{"compound": "hexagonal FeNb3S6", "space_group": "No. 182", "method": "DFT-HSE06", "computed electronic band gap [eV]": 0.0}
{"compound": "Ba2InO3F", "space_group": "P4/nmm", "method": "DFT-r2SCAN", "number of electrons in occupied 5p states per Ba atom": 5.9, "centroid of the occupied Ba 5p PDOS (E_VBM = 0) [eV]": -11.14, "number of electrons in occupied 5s states per In atom": 0.6, "centroid of the occupied In 5s PDOS (E_VBM = 0) [eV]": -5.04, "number of electrons in occupied 5p states per In atom": 0.7, "centroid of the occupied In 5p PDOS (E_VBM = 0) [eV]": -3.04}
{"compound": "Cu2Sn3", "space_group": "P63/mmc", "system": "119Sn Mössbauer spectrum", "method": "DFT-r2SCAN", "mean isomer shift δ with respect to CaSnO3 or SnO2 [mm/s]": 2.31}
{"compound": "tetragonal LaCu2Sb2O4Se2", "space_group": "No. 139", "method": "r2SCAN+rVV10", "DOS at the Fermi level [per eV per atom]": 0.20}